First-principles data

Crystal; Functional; Remark; Energy of the penetration transition state referenced to the adatom on the pristine sheet [eV]
one Re atom on substrate-free graphene with a V_6 hole (one C6 ring removed) and one H attached to each of its 6 rim atoms; RPBE on r2SCAN+rVV10 geometries; the same calculation in r2SCAN+rVV10 missed its lab check; 0.02